DFT results

With r2SCAN meta-GGA, we obtain for LaIrAs (I41md, no. 109) a lowest principal value of ρe-ph at room temperature from the r2SCAN functional of 109.45 micro-ohm cm.

With r2SCAN meta-GGA, we obtain for KIn4 (I4/mmm) a lowest principal value of ρe-ph at room temperature from the r2SCAN functional of 14.94 micro-ohm cm, a resistivity anisotropy ρ_max/ρ_min (r2SCAN) of 3.81, a phonon-limited resistivity at 77 K from the Ziman formula (r2SCAN) of 4.39 micro-ohm cm, a phonon-limited (1/ρ)(dρ/dT) at room temperature from r2SCAN of 0.341 % per K, an electron momentum relaxation time at room temperature (Drude model) of 11.4 fs and a r2SCAN plasma frequency of 4.65 eV.

With r2SCAN meta-GGA, we obtain for RbIr4Si3 (P4/mmm, no. 123) a lowest principal value of ρe-ph at room temperature from the r2SCAN functional of 8.45 micro-ohm cm, a resistivity anisotropy ρ_max/ρ_min (r2SCAN) of 7.57, a phonon-limited resistivity at 77 K from the Ziman formula (r2SCAN) of 1.92 micro-ohm cm, a phonon-limited (1/ρ)(dρ/dT) at room temperature from r2SCAN of 0.37 % per K, an electron momentum relaxation time at room temperature (Drude model) of 25.2 fs and a r2SCAN plasma frequency of 4.04 eV.

Calculations on Li2ZnGa (F-43m) with r2SCAN meta-GGA yield a lowest principal value of ρe-ph at room temperature from the r2SCAN functional of 7.02 micro-ohm cm, a resistivity anisotropy ρ_max/ρ_min (r2SCAN) of 1, a ρph(77 K) from Ziman's resistivity formula of 0.97 micro-ohm cm, a phonon-limited (1/ρ)(dρ/dT) at room temperature from r2SCAN of 0.38 % per K, a Drude relaxation time at room temperature (r2SCAN) of 12.8 fs and a r2SCAN plasma frequency of 7.39 eV.

With r2SCAN meta-GGA, we obtain for K2SrCu (R-3m) a lowest principal value of ρe-ph at room temperature from the r2SCAN functional of 5.73 micro-ohm cm, a resistivity anisotropy ρ_max/ρ_min (r2SCAN) of 1.64, a phonon-limited resistivity at 77 K from the Ziman formula (r2SCAN) of 1.38 micro-ohm cm, a phonon-limited (1/ρ)(dρ/dT) at room temperature from r2SCAN of 0.344 % per K, a Drude relaxation time at room temperature (r2SCAN) of 49.6 fs and a r2SCAN plasma frequency of 3.87 eV.

Calculations on ZrSnTe (P4/nmm, no. 129) with r2SCAN meta-GGA yield a lowest principal value of ρe-ph at room temperature from the r2SCAN functional of 26.59 micro-ohm cm, a resistivity anisotropy ρ_max/ρ_min (r2SCAN) of 8.45, a phonon-limited resistivity at 77 K from the Ziman formula (r2SCAN) of 6.14 micro-ohm cm, a phonon-limited (1/ρ)(dρ/dT) at room temperature from r2SCAN of 0.36 % per K, a Drude relaxation time at room temperature (r2SCAN) of 27.9 fs and a r2SCAN plasma frequency of 2.16 eV.

Calculations on CaNiCu3Al (Amm2) with r2SCAN meta-GGA yield a lowest principal value of ρe-ph at room temperature from the r2SCAN functional of 7.75 micro-ohm cm, a resistivity anisotropy ρ_max/ρ_min (r2SCAN) of 2.25, a phonon-limited resistivity at 77 K from the Ziman formula (r2SCAN) of 1.77 micro-ohm cm, a phonon-limited (1/ρ)(dρ/dT) at room temperature from r2SCAN of 0.365 % per K, an electron momentum relaxation time at room temperature (Drude model) of 13.7 fs and a r2SCAN plasma frequency of 5.61 eV.

With r2SCAN meta-GGA, we obtain for ZrPtAl (P-62m) a lowest principal value of ρe-ph at room temperature from the r2SCAN functional of 32.69 micro-ohm cm, a resistivity anisotropy ρ_max/ρ_min (r2SCAN) of 3.32, a phonon-limited resistivity at 77 K from the Ziman formula (r2SCAN) of 11.03 micro-ohm cm, a phonon-limited (1/ρ)(dρ/dT) at room temperature from r2SCAN of 0.355 % per K, an electron momentum relaxation time at room temperature (Drude model) of 7.4 fs and a r2SCAN plasma frequency of 3.29 eV.

With r2SCAN meta-GGA, we obtain for PtTl2 (Fm-3m, no. 225) a lowest principal value of ρe-ph at room temperature from the r2SCAN functional of 10.87 micro-ohm cm, a resistivity anisotropy ρ_max/ρ_min (r2SCAN) of 1, a phonon-limited resistivity at 77 K from the Ziman formula (r2SCAN) of 2.46 micro-ohm cm, a phonon-limited (1/ρ)(dρ/dT) at room temperature from r2SCAN of 0.34 % per K, a Drude relaxation time at room temperature (r2SCAN) of 10.9 fs and a r2SCAN plasma frequency of 6.43 eV.

Calculations on LaRhH3 (Pm-3m, no. 221) with r2SCAN meta-GGA yield a lowest principal value of ρe-ph at room temperature from the r2SCAN functional of 18.05 micro-ohm cm, a resistivity anisotropy ρ_max/ρ_min (r2SCAN) of 1, a phonon-limited resistivity at 77 K from the Ziman formula (r2SCAN) of 3.13 micro-ohm cm, a phonon-limited temperature coefficient of resistivity α (300 K) of 0.447 % per K, a Drude relaxation time at room temperature (r2SCAN) of 8.2 fs and a r2SCAN plasma frequency of 5.74 eV.

Calculations on Re3N (P-6m2, no. 187) with r2SCAN meta-GGA yield a lowest principal value of ρe-ph at room temperature from the r2SCAN functional of 11.02 micro-ohm cm.

Calculations on PdBi (P63/mmc) with r2SCAN meta-GGA yield a lowest principal value of ρe-ph at room temperature from the r2SCAN functional of 10.39 micro-ohm cm, a resistivity anisotropy ρ_max/ρ_min (r2SCAN) of 1.29, a phonon-limited resistivity at 77 K from the Ziman formula (r2SCAN) of 2.48 micro-ohm cm, a phonon-limited (1/ρ)(dρ/dT) at room temperature from r2SCAN of 0.34 % per K, a Drude relaxation time at room temperature (r2SCAN) of 8.8 fs and a r2SCAN plasma frequency of 7.05 eV.